Computed values

When tantalum(IV) carbide (Immm) is calculated with revPBE, the DOS near EF (about ±0.4 eV) is 0.310 states/eV per atom. When a neutral Nb monovacancy in NbW (Cmmm) (32-atom cell) is calculated with r²SCAN, the DOS near EF (about ±0.4 eV) is 0.694 states/eV per atom. We ran PBEsol on a neutral Fe vacancy in TiFe (Pm-3m) (32-atom cell) and found that its DOS near EF (about ±0.4 eV) is 0.462 states/eV per atom. We ran r²SCAN on a Mn-for-W substitution in WTiSi2 (P-6m2) (1 in 9) and found that its DOS near EF (about ±0.4 eV) is 0.486 states/eV per atom. We ran rev-vdW-DF2 on a neutral S monovacancy (site 4 of 4) in W3VS8 (Pmm2) (24-atom cell) (remark: doubtful) and found that its DOS near EF (about ±0.4 eV) is 0.272 states/eV per atom. When a neutral Hf monovacancy in HfZrSe3Te (P3m1) (24-atom cell) is calculated with rev-vdW-DF2, the DOS near EF (about ±0.4 eV) is 0.323 states/eV per atom. When a Br-for-S substitution (site 3 of 3) in ordered VS1.5Se0.5 (P3m1) (1 in 12) is calculated with LDA, the DOS near EF (about ±0.4 eV) is 0.606 states/eV per atom, the near-EF spin polarization is -4.97 %, the total magnetization of the cell is 2.844 μ_B and the largest local spin magnetic moment μ_spin is 0.720 μ_B. When a Sc-for-Ti substitution (site 2 of 2) in HfWTi2O8 (Cmm2) (1 in 4) is calculated with PBE, the DOS near EF (about ±0.4 eV) is 0.330 states/eV per atom, the near-EF spin polarization is 45.65 %, the total magnetization of the cell is 2.879 μ_B and the largest local spin magnetic moment μ_spin is 0.453 μ_B. When a neutral Ti monovacancy in ordered Zr0.5Ti0.5H2 (C2/m) (24-atom cell) is calculated with WC (remark: doubtful: the average over energy may be far from the value at the Fermi level itself, and can even change the other way), the DOS near EF (about ±0.4 eV) is 0.304 states/eV per atom. When WNbS2Se2 (P3m1) is calculated with r²SCAN, the DOS near EF (about ±0.4 eV) is 0.367 states/eV per atom. We ran PBEsol on a neutral Si-on-C antisite in Si2CGe (P-4m2) (32-atom cell) and found that its DOS near EF (about ±0.4 eV) is 0.181 states/eV per atom. When InGaNAs (Pm) is calculated with PBE, the DOS near EF (about ±0.4 eV) is 0.114 states/eV per atom and the mixing energy relative to In2NAs and Ga2NAs in the Pmn21 structure is 6.143 meV per atom. We ran BLYP on CuGaSSe (P3m1) and found that its DOS near EF (about ±0.4 eV) is 0.256 states/eV per atom. We ran PBEsol on a C-for-N substitution in calcium subnitride (R-3m) (8.33% C) and found that its DOS near EF (about ±0.4 eV) is 0.344 states/eV per atom. When an As-for-Te substitution (next to 3 Au and 1 In) in AuInTe2 (R3m) (1 in 14) is calculated with r²SCAN (remark: doubtful), the DOS near EF (about ±0.4 eV) is 0.147 states/eV per atom. We ran AM05 on a N-for-O substitution in NaCl-type lanthanum monoxide (1 in 16) and found that its DOS near EF (about ±0.4 eV) is 0.433 states/eV per atom. We ran PBE on LiZnSb (Pmmn) (under +0.5% of biaxial strain in the (100) plane) and found that its DOS near EF (about ±0.4 eV) is 0.105 states/eV per atom. We ran PBEsol on an Y-for-Ba substitution in ThCr2Si2-type BaPd2As2 (1 in 5) and found that its DOS near EF (about ±0.4 eV) is 0.425 states/eV per atom. We ran PBE on Pd2Co3NiO6 (C2/m) and found that its DOS near EF (about ±0.4 eV) is 0.417 states/eV per atom. When a Se-for-N substitution (next to 2 Hf and 4 Ti) in ordered Hf0.5Ti0.5N (P4/mmm) (1 in 16) is calculated with PBEsol, the DOS near EF (about ±0.4 eV) is 0.379 states/eV per atom. When a Bi-for-Sn substitution in yuanjiangite (AuSn) (1 in 16) is calculated with PBE (remark: doubtful), the DOS near EF (about ±0.4 eV) is 0.340 states/eV per atom. We ran PBE+D3(BJ)+SOC on an Au-for-Zn substitution in Cu4Zn (I4/m) (25% Au) and found that its DOS near EF (about ±0.4 eV) is 0.294 states/eV per atom. We ran rev-vdW-DF2 on S substituting for Cl in Fe2AsCl (P4mm) (25% S) and found that its DOS near EF (about ±0.4 eV) is 0.635 states/eV per atom, its near-EF spin polarization is -9.54 %, its total magnetization of the cell is 15.64 μ_B and its largest local spin magnetic moment μ_spin is 2.209 μ_B. When a neutral H interstitial in ZrSeTe (P3m1) (27-atom cell) is calculated with PBE+D3(BJ), the DOS near EF (about ±0.4 eV) is 0.255 states/eV per atom.